When the 54 In atoms in a-In-Ga-O (cation ratio In:Ga = 3:1) (defect-free, melt-quenched sample 7) is calculated with DFT-r2SCAN (remark: not checked against measurements; a learned potential made the glass), the standard deviation over atoms of the initial-state In 1s shift is 0.24 eV, the lowest initial-state In 1s binding-energy shift (relative to their mean) is -0.58 eV and the highest initial-state In 1s binding-energy shift (relative to their mean) is 0.40 eV.